Q: What does r²SCAN give for an Al dangling bond (backed by three N) with added Cl near the interface of Si3N4 on the polar faces of Al0.25Ga0.75N (0.7 Å into the Al0.25Ga0.75N from interface 1, the metal face, (0001), of Al0.25Ga0.75N against Si3N4) (remark: one site in one model; the site was built around H, so may be tight; a lower structure may be missing; not checked against measurements)?
A: The E_pass (vs. Cl2 molecules, EF at Al0.25Ga0.75N midgap, exothermic if negative) is -1.23 eV and the reaction energy of passivation by HCl with 1/2 H2 released (negative if exothermic), EF at mid-gap of Al0.25Ga0.75N is -0.26 eV.

Task: estimate the HISS result for a complex of added chlorine and a trivalent carbon center (back-bonded to three Si) near the interface in Al2O3-covered 4H-SiC(0001) (depth 1.0 Å in the 4H-SiC, Al2O3 on C-face (000-1), interface 2) (remark: one site in one model; the site was built around H, so may be tight; a lower structure may be missing; includes a wider rearrangement of the stack; involves a charge that breaks a bond of the interface's own; not checked against measurements).
Answer: passivation reaction energy Er w.r.t. Cl2 molecules, with the Fermi energy at the centre of the 4H-SiC band gap (negative values exothermic) -2.20 eV and passivation energy E_pass (HCl in, 1/2 H2 out, negative = exothermic) at midgap Fermi level of 4H-SiC -1.18 eV